Formula	Space group	System	Theory	Remark	Result	measured
CdFe2TiO6	R3	-	DFT (r2SCAN)	-	total magnetic moment per atom 0.00 μB per atom	-
SrO	P4/nmm	-	DFT-PBE	doubtful	hole conductivity effective mass (directional harmonic mean) 1.473 m0	-
ZrWSSe₃	P3m1	-	hybrid DFT (HSE06)	-	calculated electronic band gap 0.00 eV	-
ZrSiC₂	P3m1	under biaxial strain of +0.8% in the (0001) plane	DFT-PBEsol	without LO-TO splitting	ω_max(Γ) 818 1/cm	-
In2PSb	R3m	at 8 GPa	r2SCAN+D3(BJ)	-	DOS within ~0.2 eV of EF 0.017 states/eV per atom	-
Ge₃C	P3m1	-	optB88-vdW	-	volume 19.7 A^3/atom	-
SnSSe	Cc	uniaxial strain ∥ [010]: -1.6%	DFT (r2SCAN)	-	cell parameter a 8.419 Å; unit-cell parameter b 8.395 Å; c-axis lattice parameter 6.583 Å; volumetric mass density 4.178 g/cm^3; ⟨dNN⟩ 2.458 Å; min. Se–1NN distance 2.539 Å	-
Pb₂STe	R3̄m	-	DFT-PBE	-	volume 31.5 A^3/atom	-
B2 IrAl	-	at p = 3 GPa	DFT (LDA)	-	DOS within ~0.2 eV of EF 0.271 states/eV per atom; ⟨vF⟩ 4.537 10⁵ m/s	-
Pb₂Bi₂Se₅	P3̄m1	under biaxial strain of -1% in the (0001) plane	rev-vdW-DF2	-	cell parameter a 4.204 Å; c-axis lattice parameter 16.95 Å; volumetric mass density 7.857 g/cm^3; ⟨dNN⟩ 2.971 Å; min. Pb–1NN distance 3.048 Å; longest Pb–neighbour distance in the first coordination sphere 3.058 Å	unstrained Pb2Bi2Se5 (Pb2Bi2Se5 type, P-3m1): a = 4.22, c = 16.42 Å
AgNO₂	Imm2	-	PBEsol+D3	-	formation energy -0.29 eV per atom	formation enthalpy -0.1149 eV/atom (298.15 K)
ZrTaC₂	R3̄m	+4.5% shear deformation between [11̄00] and [0001]	CHGNet 0.3.0 (machine-learned potential)	-	strain energy per atom 6.202 meV per atom; shear stress 3.975 GPa	-
PdNiSi₂	Pmn2₁	uniaxial strain ∥ [010]: -3%	SevenNet-0 (machine-learned potential)	doubtful: it relaxed to a cell whose proportions differ from the given one's by over 8%	volume 13.5 A^3/atom	-
epsilon-FeSi	P2₁3	-	DFT-PBE	-	calculated electronic band gap 0.15 eV	band gap 0.06 eV (cubic, approximate, below 100 K; gap closes at higher temperature)
MnFe₂Co	Cmmm	-	rVV10	-	DOS within ~0.2 eV of EF 1.378 states/eV per atom; ⟨vF⟩ 2.490 10⁵ m/s; spin polarization near the Fermi level 0.51 %; maximum local spin moment 2.179 Bohr magnetons	-
W₃Cu	P2/m	-	SCAN	-	DOS within ~0.2 eV of EF 0.647 states/eV per atom	-
HfCoNiSi₂	I4̄m2	-	DFT (r2SCAN)	-	DOS within ~0.2 eV of EF 0.391 states/eV per atom; spin polarization near the Fermi level 2.62 %; maximum local spin moment 0.925 Bohr magnetons	-
H₄MnO₂Br₂	C2/m	uniaxial strain ∥ [010]: +3%	LDA+U	not the ground state	maximum local spin moment 4.490 Bohr magnetons	-
ZrRuN₂	P4/mmm	keeping the ZrCrN₂ lattice	DFT-PBEsol	-	polycrystalline longitudinal sound velocity 7.097 km/s; transverse sound velocity vt of the polycrystalline aggregate 3.200 km/s; θD^el 490.2 K	-
Ge₃N₄	I4̄3d	-	DFT (r2SCAN)	doubtful: it includes the strain energy of another functional's geometry	formation energy -0.11 eV per atom	Ge3N4 (phase not stated): formation enthalpy -63 kJ/mol
RbYS2	R-3m	+2% biaxial strain in the (11-20) plane, other dimensions held	DFT-PBE	without LO-TO splitting	ω_max(Γ) 253 1/cm	-
BaNi₂AsP	I4mm	-	MACE-MPA-0 (machine-learned potential)	without LO-TO splitting	ω_max(Γ) 283 1/cm	-
ZrPtS₄	P2/m	uniaxial strain ∥ [001]: +3%	PBE+D3(BJ)	-	longest S–neighbour distance in the first coordination sphere 2.564 Å; strain averaged over the two transverse directions -0.692 %	-
GeSiO₄	Cmmm	+2% biaxial (001) strain at constant perpendicular cell length	HSE06@PBE	-	calculated smallest valence-to-conduction band gap at the same k-point 4.574 eV	-